Simulation summary

GaAlSb2 (space group I-42d), temperature: 300; derived from AMSET without the carriers' screening of phonons (r2SCAN's bands fitted to HSE06's, with spin-orbit coupling), and from the phonons' Boltzmann equation (r2SCAN); dimensionless figure of merit at 900 K, optimised over electron concentration, with the phonon thermal conductivity scaled from 300 K 0.604
zircon-type ScVO4 (space group I41/amd); derived from AMSET without the carriers' screening of phonons (r2SCAN's bands fitted to HSE06's, with spin-orbit coupling), and from the phonons' Boltzmann equation (r2SCAN); dimensionless figure of merit at 900 K, optimised over electron concentration, with the phonon thermal conductivity scaled from 300 K 0.143
Zn2HgMg2Se5 (space group C2), temperature: 900, bands: hse06, carriers: electrons, doping: 19; derived from AMSET without the carriers' screening of phonons (r2SCAN's bands fitted to HSE06's, with spin-orbit coupling), and from the phonons' Boltzmann equation (r2SCAN+rVV10); dimensionless figure of merit at 900 K, optimised over electron concentration, with the phonon thermal conductivity scaled from 300 K 0.406
BeZnGe2N4 (space group I-4); derived from AMSET without the carriers' screening of phonons (r2SCAN's bands fitted to HSE06's, with spin-orbit coupling), and from the phonons' Boltzmann equation (r2SCAN); dimensionless figure of merit at 900 K, optimised over electron concentration, with the phonon thermal conductivity scaled from 300 K 0.0265
Lu2CaO4 (space group Pnma); derived from AMSET without the carriers' screening of phonons (r2SCAN's bands fitted to HSE06's, with spin-orbit coupling), and from the phonons' Boltzmann equation (r2SCAN); dimensionless figure of merit at 900 K, optimised over electron concentration, with the phonon thermal conductivity scaled from 300 K 0.129
CdBi4Se7 (space group P-3m1); derived from AMSET without the carriers' screening of phonons (r2SCAN's bands fitted to HSE06's, with spin-orbit coupling), and from the phonons' Boltzmann equation (r2SCAN+rVV10); dimensionless figure of merit at 900 K, optimised over electron concentration, with the phonon thermal conductivity scaled from 300 K 0.316
GaY3S6 (space group Cmc2_1); derived from AMSET without the carriers' screening of phonons (r2SCAN's bands fitted to HSE06's, with spin-orbit coupling), and from the phonons' Boltzmann equation (r2SCAN+rVV10); dimensionless figure of merit at 900 K, optimised over electron concentration, with the phonon thermal conductivity scaled from 300 K 0.383
monoclinic Ga2O3; derived from AMSET without the carriers' screening of phonons (r2SCAN's bands fitted to HSE06's, with spin-orbit coupling), and from the phonons' Boltzmann equation (r2SCAN); dimensionless figure of merit at 900 K, optimised over electron concentration, with the phonon thermal conductivity scaled from 300 K 0.0387
ScNbO8Se2 (space group P2_1/c); derived from AMSET without the carriers' screening of phonons (r2SCAN's bands fitted to HSE06's, with spin-orbit coupling), and from the phonons' Boltzmann equation (r2SCAN); dimensionless figure of merit at 900 K, optimised over electron concentration, with the phonon thermal conductivity scaled from 300 K 0.0216
Ga4Bi2O9 (space group P2_12_12), temperature: 900, bands: hse06, carriers: electrons, doping: 19; derived from AMSET without the carriers' screening of phonons (r2SCAN's bands fitted to HSE06's, with spin-orbit coupling), and from the phonons' Boltzmann equation (r2SCAN); dimensionless figure of merit at 900 K, optimised over electron concentration, with the phonon thermal conductivity scaled from 300 K 0.1755
CdBi2O2Se2 (space group P4_2/nmc); derived from AMSET without the carriers' screening of phonons (r2SCAN's bands fitted to HSE06's, with spin-orbit coupling), and from the phonons' Boltzmann equation (r2SCAN+rVV10); dimensionless figure of merit at 900 K, optimised over electron concentration, with the phonon thermal conductivity scaled from 300 K 0.7
GaO (space group Imm2); derived from AMSET without the carriers' screening of phonons (r2SCAN's bands fitted to HSE06's, with spin-orbit coupling), and from the phonons' Boltzmann equation (r2SCAN); dimensionless figure of merit at 900 K, optimised over electron concentration, with the phonon thermal conductivity scaled from 300 K 0.0314
Zn3SeS2 (space group Cc); derived from AMSET without the carriers' screening of phonons (r2SCAN's bands fitted to HSE06's, with spin-orbit coupling), and from the phonons' Boltzmann equation (r2SCAN); dimensionless figure of merit at 900 K, optimised over electron concentration, with the phonon thermal conductivity scaled from 300 K 0.084
SnZrO4 (space group Cmmm); derived from AMSET without the carriers' screening of phonons (r2SCAN's bands fitted to HSE06's, with spin-orbit coupling), and from the phonons' Boltzmann equation (r2SCAN); dimensionless figure of merit at 900 K, optimised over electron concentration, with the phonon thermal conductivity scaled from 300 K 0.0218
SrGeOSe2 (space group P212121); derived from AMSET without the carriers' screening of phonons (r2SCAN's bands fitted to HSE06's, with spin-orbit coupling), and from the phonons' Boltzmann equation (r2SCAN+rVV10); dimensionless figure of merit at 900 K, optimised over electron concentration, with the phonon thermal conductivity scaled from 300 K 0.257
CsPO3 (space group P2_1/c); derived from AMSET without the carriers' screening of phonons (r2SCAN's bands fitted to HSE06's, with spin-orbit coupling), and from the phonons' Boltzmann equation (r2SCAN+rVV10); dimensionless figure of merit at 900 K, optimised over electron concentration, with the phonon thermal conductivity scaled from 300 K 0.191